Calculated properties

Calculations on CoNi (#51) with r2SCAN yield a ⟨q_Bader⟩(Co) of 0.15 e and a ⟨q_Bader⟩(Ni) of -0.15 e.

With r2SCAN+rVV10, we obtain for C₁₀H₁₅As₅Cu₂FeI₂ (#2) a ⟨q_Bader⟩(Fe) of 0.60 e, a ⟨q_Bader⟩(Cu) of 0.39 e, a ⟨q_Bader⟩(C) of -0.06 e, a ⟨q_Bader⟩(As) of -0.08 e, a ⟨q_Bader⟩(H) of 0.03 e and a ⟨q_Bader⟩(I) of -0.43 e.

With r2SCAN+rVV10, we obtain for InNb₄Te₄Se₄ (#160) a ⟨q_Bader⟩(In) of 0.77 e, a ⟨q_Bader⟩(Nb) of 1.33 e, a ⟨q_Bader⟩(Te) of -0.67 e and a ⟨q_Bader⟩(Se) of -0.84 e.

Calculations on PdPtS₂ (#47) with r2SCAN yield a ⟨q_Bader⟩(Pd) of 0.39 e, a ⟨q_Bader⟩(Pt) of 0.32 e and a ⟨q_Bader⟩(S) of -0.36 e.

Calculations on Ba3Ag2Sn7 (Cmmm) with r2SCAN yield a ⟨q_Bader⟩(Ba) of 1.22 e, a ⟨q_Bader⟩(Ag) of -0.54 e and a ⟨q_Bader⟩(Sn) of -0.37 e.

Calculations on Ti₂Se (#12) with r2SCAN yield a ⟨q_Bader⟩(Ti) of 0.66 e and a ⟨q_Bader⟩(Se) of -1.31 e.

With r2SCAN, we obtain for KSc(SeO₃)₂ (#186) a ⟨q_Bader⟩(K) of 0.89 e, a ⟨q_Bader⟩(Sc) of 2.17 e, a ⟨q_Bader⟩(Se) of 2.11 e and a ⟨q_Bader⟩(O) of -1.21 e.

Calculations on SrCa₅ (#8) with r2SCAN yield a ⟨q_Bader⟩(Sr) of 0.76 e.

With r2SCAN+U, we obtain for BiMn2O5 (Pbam) a ⟨q_Bader⟩(Bi) of 2.04 e, a ⟨q_Bader⟩(Mn) of 1.91 e and a ⟨q_Bader⟩(O) of -1.17 e.

With r2SCAN, we obtain for La3RhCu2In3 (P-62m) a ⟨q_Bader⟩(La) of 1.32 e, a ⟨q_Bader⟩(Rh) of -1.20 e, a ⟨q_Bader⟩(Cu) of -0.95 e and a ⟨q_Bader⟩(In) of -0.28 e.

Calculations on Ag4InGa3 (Imm2) with r2SCAN yield a ⟨q_Bader⟩(Ag) of -0.17 e, a ⟨q_Bader⟩(In) of 0.31 e and a ⟨q_Bader⟩(Ga) of 0.13 e.

With r2SCAN, we obtain for VMoPd₄ (#47) a ⟨q_Bader⟩(V) of 1.14 e, a ⟨q_Bader⟩(Mo) of 0.87 e and a ⟨q_Bader⟩(Pd) of -0.50 e.